- α-cristobalite SiO2(101) with 4.9 single silanols per nm², band of the Hf-O stretch of OH bonded to Hf (mixed with the bend of OH bonded to Hf; the 2nd highest in wavenumber of 3 such; one mode per cell) at the reacting site before the step Hf-O-H* + SiH(NMe2)3 → Hf-O-SiH(NMe2)2* + HNMe2 (earlier: HfCl4 binds at O-H and loses Cl as HCl, then H2O replaces the grafted group's Cl with OH, releasing HCl (three times)), 1.6 nm² cell: r2SCAN+rVV10 (remark: such values missed their lab check in r2SCAN+rVV10; less sure, as it couples to atoms that were held) harmonic wavenumber 616 cm-1